{"formula": "Li3Mg5PbBi3", "sg": "#160", "xc": "r2SCAN+rVV10", "volume per atom [Å^3/atom]": 26}
{"formula": "La2Pd5Pt5", "sg": "Pmmm", "xc": "r2SCAN", "hyperbolic spectral bandwidth Δ(ħω) [eV]": 0.00, "mean imaginary part of the interband dielectric function from 800 to 2500 nm": 32}
{"formula": "PbLuCuSeS2", "sg": "#63", "xc": "r2SCAN", "energy above the convex hull [meV/atom]": 48, "cohesive energy per atom [eV per atom]": 4.46, "theoretical density [g/cm3]": 7.34, "heat of formation with spin-orbit effects included [eV per atom]": -1.170}
{"formula": "As8Te3", "sg": "#166", "xc": "HSE06", "computed SOC-corrected band gap [eV]": 0.00}
{"formula": "CaPdF5", "sg": "#15", "xc": "r2SCAN", "computed minimum vertical gap between the valence and conduction bands [eV]": 1.24}
{"formula": "NbMo", "sg": "Cmmm", "lab value": "Nb0.5Mo0.5 (alloy, bcc, Im-3m): Debye temperature = 380 K (calorimetric)", "xc": "r2SCAN", "remark": "metallic, and in good metals electrons carry most of the heat", "κel at 300 K from the Wiedemann–Franz relation [W/m-K]": 140, "bulk modulus divided by modulus of rigidity": 3.12, "vl [km/s]": 5.83, "shear wave velocity [km/s]": 2.76, "vm [km/s]": 3.11, "TD [K]": 362, "minimal lattice thermal conductivity (k_min) [W/m-K]": 0.97}
{"formula": "Ba2ErCl7", "sg": "#14", "xc": "r2SCAN+rVV10", "remark": "4f levels left out", "energy above the convex hull [meV/atom]": 0.0, "theoretical density [g/cm3]": 4.20}
{"formula": "Mg2Ag7", "sg": "#63", "xc": "r2SCAN", "ΔEf [eV per atom]": -0.1}